First-principles data

Q: What does rev-vdW-DF2 with spin-orbit coupling give for a 4-layer stack of WS2 in AbA BaB AbA BaB stacking (sites lettered from the bottom, anions in capitals) (remark: not checked against measurements)?
A: The CBM weight on layer 1 from the bottom is 14 %, the CBM weight on layer 2 from the bottom is 36 %, the CBM weight on layer 3 from the bottom is 36 % and the CBM weight on layer 4 from the bottom is 14 %.

Task: estimate the transition-state theory on rev-vdW-DF2//r2SCAN+rVV10 result for the reaction C6H9* + H2O → hexyne + OH* at a full inhibitor layer of 3-hexyne (bound by hexyne → C6H9* + ½ H2; 2.8 per nm²) on bare TiN(100) (1.78 nm² cell, gas at 10 Pa) (remark: r2SCAN+rVV10 missed its lab check on layers' densities and losses; the loss may only thin the layer).
Answer: base-10 logarithm of the per-site net rate in s⁻¹ at 150 °C, assuming no competing reactions 4.8, base-10 logarithm of the per-site net rate in s⁻¹ at 250 °C, assuming no competing reactions 4.7, base-10 logarithm of the per-site net rate in s⁻¹ at 350 °C, assuming no competing reactions 4.4 and base-10 logarithm of the per-site net rate in s⁻¹ at 450 °C, assuming no competing reactions 4.1

Task: estimate the LAK on r2SCAN geometries result for an O atom (bonded to 1 In, 1 Ga and 1 Zn; 3.91 Å from the defect) at interstitial H (charge -1; as a hydroxyl; nearest metals Zn at 2.5 Å, Zn at 2.5 Å, Zn at 2.6 Å, In at 2.7 Å and In at 2.7 Å) in amorphous phase of In-Ga-Zn-O with 2:1:3 cation stoichiometry (remark: such values missed their lab check; a learned potential made the glass; metals trap two of the electrons, and in HSE06 such forms are almost never as stable as charge +1; includes a lasting rearrangement of the glass).
Answer: ¹⁷O NMR quadrupolar coupling parameter C_Q 4.60 MHz

Q: What does LAK ΔSCF on r2SCAN geometries give for an O atom (neighbours In at 2.04 Å (which has 5 O), In at 2.06 Å (4 O), In at 2.14 Å (4 O); 2.99 Å from the defect) at interstitial H (charge -1; as H on metal; nearest metals In at 1.7 Å, In at 3.0 Å, Ga at 3.2 Å, In at 3.3 Å and Zn at 3.6 Å) in a-InGaZnO$_4$ at a low density of 4.75 g/cm³ (remark: not checked against measurements; a learned potential made the glass; usually not the lowest form at this charge; without the cell's charged background, about 0.2 eV higher per unit of positive charge)?
A: The O 1s chemical shift in binding energy, referenced to the average of all O sites in the defect-free film is -0.61 eV.

Task: estimate the r2SCAN on r2SCAN+rVV10 geometries result for a Cl atom (in a molecule with no bond to the surface; bonded to Si; accepting 2 H bonds from O) of intact adsorbed SiMe3Cl on amorphous SiO$_2$ surface at a coverage of 4.1 OH per nm² (coverage 0.69 × 10¹⁴ cm⁻²) (remark: one small patch, and a learned potential made the glass; the surface is metastable, as it has a lower form).
Answer: Q$_{Bader}$ of Cl (ground state) -0.77 e, q$_{Bader}$(Cl) with the core hole (hole charge included) -0.01 e and Bader electron gain ΔN of the adsorbate in response to core ionization (overestimates the transferred charge) 0.09

Task: estimate the LAK result for TaPd [P4/nmm] (r2SCAN structure).
Answer: resistivity–mean free path product for transport along a, constant-λ approximation 10.4 ×10⁻¹⁶ Ω m², ρ₀λ product along c (constant mean free path approximation) 24.7 ×10⁻¹⁶ Ω m² and resistivity-mean free path product ρλ in the constant-λ approximation (from the orientationally averaged conductivity) 12.9 ×10⁻¹⁶ Ω m²

Task: estimate the ωB97X-D3(BJ) result for gaseous Ti(vinyl)Cl3 (name: trichloro(vinyl)titanium).
Answer: centre-to-ligand Ti–C distance 2.006 Å, centre-to-ligand Ti–Cl distance 2.172 Å, minimum bond angle θ(C–Ti–Cl) 104 degrees, maximum bond angle θ(C-Ti-Cl) 108 degrees, minimum Cl-Ti-Cl angle 112 degrees and max. bond angle Cl-Ti-Cl 114 degrees

Q: What does r2SCAN+rVV10 give for ZrO$_2$:Ga (Pca2₁, 6.25% cation-site substitution, 1.56% of O sites vacant for charge balance) ((111) layer strained biaxially by +1%, random alloy modelled by a single Zr$_{30}$Ga$_2$O$_{63}$ SQS, no domain walls, long axis as 1 and polarization direction as 3, fluorite taken as the nonpolar reference) (remark: not checked against measurements)?
A: The piezoelectric modulus e$_{33}$ is -1.21 C m⁻², the piezoelectric modulus e$_{31}$ is -1.60 C m⁻², the piezoelectric modulus e$_{32}$ is -1.93 C m⁻², the piezoelectric modulus e$_{15}$ is -0.23 C m⁻² and the piezoelectric modulus e$_{24}$ is 0.99 C m⁻².

Task: estimate the r2SCAN+rVV10 result for XeF$_2$ on clean Ge(100)-p(2×2) with buckled dimers (coverage 0.78 per nm², reacted: split into Xe (unbound) and 2 × F (on Ge), 2 Xe-F bonds opened).
Answer: shortest bond from adsorbate F to surface Ge 1.76 Å

Task: estimate the one-shot HSE06 on r2SCAN+rVV10 orbitals and geometries result for a free-standing (100) slab of antipolar orthorhombic (Pbca) ZrO$_2$ with 6 cation layers (planes indexed using lattice constants 10.1, 5.3, 5.1 Å, surface oxygen replaced by NH, 1 on each face of the 27 Å² cell) (remark: not checked against measurements; sensitive to the arrangement of H; the k-mesh can miss a band edge).
Answer: χ (bulk CBM, two-surface average) 2.12 eV

Task: estimate the r2SCAN+rVV10 result for HfCl4 adsorbed on OH-terminated a-MoO$_3$ (4.1 OH/nm²) as a model for molybdenum native oxide (1.46 nm² supercell) (remark: one patch of a glass that a learned potential made).
Answer: change in surface dipole moment per simulation cell upon adsorption (positive when its positive end faces outward) -0.23 e Å, zero-point energy (ZPE) contribution to the adsorption energy 0.04 eV and harmonic-limit adsorption entropy at 250 °C, 1 bar -179 J/(mol K)

Q: What does LAK on r2SCAN geometries give for a Ga atom (bonded to 4 O; 3.76 Å from the defect) at interstitial H (charge -1; as H on metal; nearest metals Zn at 1.6 Å, In at 1.8 Å, In at 3.2 Å, In at 3.4 Å and Ga at 3.5 Å) in amorphous In-Ga-Zn oxide (In:Ga:Zn = 2:1:1) (remark: such values missed their lab check; a learned potential made the glass; usually not the lowest form at this charge; includes a lasting rearrangement of the glass)?
A: The quadrupole interaction constant C_Q of the ⁷¹Ga nucleus is -7.9 MHz.